First-principles data

Calculations on La on Hf's site next to Si on Hf's site in HfZrO4 in Pc (polar orthorhombic phase, Hf and Zr in alternate (001) planes, charge 0, spin 1/2, about C1 symmetry, nucleus: Hf with 7 O at 2.07 to 2.20 Å, 2.14 Å from the atom with the most spin) with r2SCAN on HSE06 geometries (remark: a lower, rearranged state exists) yield a net spin on the atom (in its Voronoi cell) of -0.009 electrons. With DD-PBE0 on HSE06 geometries, we obtain for the C–Zn complex (C_O–Zn_Al) in sapphire (Al2O3) (charge 0, spin 1/2, about C1 symmetry, nucleus: Al with 5 O at 1.80 to 2.03 Å and 1 C at 2.00 Å, 2.0 Å from the atom with the most spin) (remark: this charge is never the stable one) a net spin on the atom (in its Voronoi cell) of 0.027 electrons. With r2SCAN on HSE06 geometries, we obtain for In on Hf's site next to interstitial Li in monoclinic HfO2 in P21/c (charge +1, spin 1/2, about C1 symmetry, nucleus: O with 2 Hf at 2.06 to 2.13 Å, 1 Li at 2.13 Å and 1 In at 2.15 Å, 4.95 Å from the atom with the most spin) a net spin on the atom (in its Voronoi cell) of 0.027 electrons. Calculations on the Al–Al complex (Al_Y–Al_Y) in cubic Y2O3 in Ia-3, No. 206 (charge +1, spin 1/2, on the Y site with 6 O at a mean 2.28 Å and the Y site with 6 O at a mean 2.28 Å, about C1 symmetry, nucleus: Y with 6 O at 2.24 to 2.34 Å, 3.83 Å from the atom with the most spin) with r2SCAN on HSE06 geometries (remark: a lower, rearranged state exists) yield a net spin on the atom (in its Voronoi cell) of -0.001 electrons.